DFT results

PBEsol ΔSCF on r2SCAN+rVV10 geometries predicts that a Cl atom (in ClOW; bonded to W, and to W of the surface) of reacted WOCl4 (split into ClOW (on W) and 3 × Cl (on W)) on bare W(110) (coverage 0.88 per nm²) (remark: its lab check passed, but had no case like this; other products may be lower) has a core-level Cl 2p3/2 binding energy (from the Fermi level, calibrated to one measured line) of 199.06 eV.

r2SCAN ΔSCF on r2SCAN+rVV10 geometries predicts that a Cl atom (bonded to P; one of 2 alike) of intact adsorbed PCl3 on bare Rh(111) (coverage 1.01 per nm²) (remark: its lab check passed, but had no case like this; at best metastable, as a reacted form is lower) has a core-level Cl 2p3/2 binding energy (from the Fermi level, calibrated to one measured line) of 199.21 eV.

r2SCAN ΔSCF on r2SCAN+rVV10 geometries predicts that a Cl atom (bonded to Ge, and to Cu of the surface; one of 2 alike) of intact adsorbed GeCl2 on clean Cu(111) surface (at a coverage of 1.14/nm²) (remark: its lab check passed, but had no case like this; at best metastable, as a reacted form is lower) has a core-level Cl 2p3/2 binding energy (from the Fermi level, calibrated to one measured line) of 198.38 eV.

RPBE ΔSCF on r2SCAN+rVV10 geometries gives a Cl atom (in Cl3Si; bonded to Si; one of 2 alike) of reacted SiHCl3 (split into Cl3Si (on Pd) and H (on Pd)) on clean Pd(111) surface (at a coverage of 0.95/nm²) (remark: its lab check passed, but had no case like this; other products may be lower) a core-level Cl 2p3/2 binding energy (from the Fermi level, calibrated to one measured line) of 198.30 eV.